DFT results

At the r²SCAN level, Zn2Cd2SSe3 (Amm2, No. 38) (remark: without LO-TO splitting) shows a highest-frequency Γ mode without LO–TO splitting of 268 cm-1.

At the HSE level, Ga2Al2N3As (P3m1) (at 20 GPa) (remark: without LO-TO splitting) shows a highest-frequency Γ mode without LO–TO splitting of 785 cm-1.

According to HSE, HfSn2 intermetallic (Cmcm, No. 63) (under biaxial strain of -2.25% in the (001) plane) (remark: without LO-TO splitting) has a highest-frequency Γ mode without LO–TO splitting of 184 cm-1.

At the SevenNet-l3i5 (machine-learned potential) level, Hg4Mg2Se5S (Cm, No. 8) (under biaxial strain of +0.75% in the (100) plane) (remark: without LO-TO splitting) shows a highest-frequency Γ mode without LO–TO splitting of 307 cm-1.

According to r²SCAN, CsRbLi2Hg2Se4 (Cmm2) (remark: without LO-TO splitting) has a highest-frequency Γ mode without LO–TO splitting of 349 cm-1.

At the PET-OMat-S (machine-learned potential) level, AgPdIn2Bi2 intermetallic (F222, No. 22) (remark: without LO-TO splitting) shows a highest-frequency Γ mode without LO–TO splitting of 138 cm-1.

At the HSE level, Rh3CuGa2 intermetallic (P-3m1, No. 164) (remark: without LO-TO splitting) shows a highest-frequency Γ mode without LO–TO splitting of 249 cm-1.

At the r²SCAN+D3(BJ) level, wolframite-type TaScO4 (uniaxial strain ∥ [100]: +2%) (remark: without LO-TO splitting) shows a highest-frequency Γ mode without LO–TO splitting of 830 cm-1.

At the GGA-PBEsol level, Al3Zr intermetallic (P4/mmm, No. 123) (remark: without LO-TO splitting) shows a highest-frequency Γ mode without LO–TO splitting of 276 cm-1.

According to optPBE-vdW, ThLiNTe (R-3m, No. 166) (remark: without LO-TO splitting) has a highest-frequency Γ mode without LO–TO splitting of 549 cm-1.

According to GGA-PBEsol, Zr5MoC2N4 (P-6m2) (remark: without LO-TO splitting) has a highest-frequency Γ mode without LO–TO splitting of 689 cm-1.

According to HSE, NbCuAuAgTe4 (P222, No. 16) (remark: without LO-TO splitting) has a highest-frequency Γ mode without LO–TO splitting of 250 cm-1.

At the r²SCAN level, Sn2ZrGeO8 (I-4, No. 82) (remark: without LO-TO splitting) shows a highest-frequency Γ mode without LO–TO splitting of 754 cm-1.

At the HSE level, Sc2HfO2 (Immm) (on the lattice of Sc2HfN2) (remark: without LO-TO splitting) shows a highest-frequency Γ mode without LO–TO splitting of 428 cm-1.

According to r²SCAN+D4, PbFCl-type BaFCl (applied [001]–[110] shear of +2.4%) (remark: without LO-TO splitting) has a highest-frequency Γ mode without LO–TO splitting of 287 cm-1.

At the PET-OMAD-S (machine-learned potential) level, strontium aluminum arsenide (SrAl2As2) (P6_3/mmc, No. 194) (remark: without LO-TO splitting) shows a highest-frequency Γ mode without LO–TO splitting of 405 cm-1.